DFT results

Q: What does r2SCAN+rVV10 with HSE06 band edges give for a Pt3Te4 (0001) (R-3m)/GeS (100) (Pnma) Schottky contact (remark: this method failed a lab check: a barrier's change between two metals on one substrate)?
A: The electron barrier is 1.26 eV and the hole barrier is 0.429 eV.

Q: What does r2SCAN+rVV10 give for Ir(001) on NaF(110) (rock salt structure)?
A: The spacing is 2.37 Å.